Computed values

Calculations on Mn2FeMoO6 in P1 with G0W0 from HSE06 yield a least direct gap within one spin by G0W0 from HSE06 of 1.60 eV, a splitting of the conduction edge between the spins by G0W0 from HSE06 of 0.71 eV, a band gap by G0W0 from HSE06 of 1.53 eV and a splitting of the valence edge between the spins by G0W0 from HSE06 of 0.93 eV.
With G0W0 from HSE06, we obtain for perovskite MnVO3 a least direct gap within one spin by G0W0 from HSE06 of 1.67 eV, a splitting of the conduction edge between the spins by G0W0 from HSE06 of 0.00 eV, a band gap by G0W0 from HSE06 of 1.66 eV and a splitting of the valence edge between the spins by G0W0 from HSE06 of 0.00 eV.
Calculations on ZnVP2S6 in C2 with G0W0 from HSE06 yield a least direct gap within one spin by G0W0 from HSE06 of 3.03 eV, a splitting of the conduction edge between the spins by G0W0 from HSE06 of 0.00 eV, a band gap by G0W0 from HSE06 of 2.97 eV and a splitting of the valence edge between the spins by G0W0 from HSE06 of 0.00 eV.
With G0W0 from HSE06, we obtain for Ca2VO3 in P-3m1 a least direct gap within one spin by G0W0 from HSE06 of 3.96 eV, a splitting of the conduction edge between the spins by G0W0 from HSE06 of 0.00 eV, a band gap by G0W0 from HSE06 of 3.93 eV and a splitting of the valence edge between the spins by G0W0 from HSE06 of 0.00 eV.
Calculations on NiMnF6 in R-3 with G0W0 from HSE06 yield a least direct gap within one spin by G0W0 from HSE06 of 5.94 eV, a splitting of the conduction edge between the spins by G0W0 from HSE06 of 0.64 eV, a band gap by G0W0 from HSE06 of 5.25 eV and a splitting of the valence edge between the spins by G0W0 from HSE06 of 0.74 eV.
Calculations on FeTiO3 in Cc with G0W0 from HSE06 yield a least direct gap within one spin by G0W0 from HSE06 of 2.20 eV, a splitting of the conduction edge between the spins by G0W0 from HSE06 of 0.00 eV, a band gap by G0W0 from HSE06 of 2.00 eV and a splitting of the valence edge between the spins by G0W0 from HSE06 of 0.00 eV.
With G0W0 from HSE06, we obtain for CoO2 in C2/m a least direct gap within one spin by G0W0 from HSE06 of 2.00 eV, a splitting of the conduction edge between the spins by G0W0 from HSE06 of 0.00 eV, a band gap by G0W0 from HSE06 of 2.00 eV and a splitting of the valence edge between the spins by G0W0 from HSE06 of 0.00 eV.
With G0W0 from HSE06, we obtain for TaVO4 in I4_1md a least direct gap within one spin by G0W0 from HSE06 of 3.16 eV, a splitting of the conduction edge between the spins by G0W0 from HSE06 of 0.30 eV, a band gap by G0W0 from HSE06 of 3.12 eV and a splitting of the valence edge between the spins by G0W0 from HSE06 of 1.76 eV.
Calculations on double perovskite Sr2CuTeO6 with G0W0 from HSE06 yield a least direct gap within one spin by G0W0 from HSE06 of 4.69 eV, a splitting of the conduction edge between the spins by G0W0 from HSE06 of 0.00 eV, a band gap by G0W0 from HSE06 of 4.62 eV and a splitting of the valence edge between the spins by G0W0 from HSE06 of 0.00 eV.
With G0W0 from HSE06, we obtain for TaMoO5 in C2/c a least direct gap within one spin by G0W0 from HSE06 of 1.82 eV, a splitting of the conduction edge between the spins by G0W0 from HSE06 of 0.29 eV, a band gap by G0W0 from HSE06 of 1.76 eV and a splitting of the valence edge between the spins by G0W0 from HSE06 of 1.35 eV.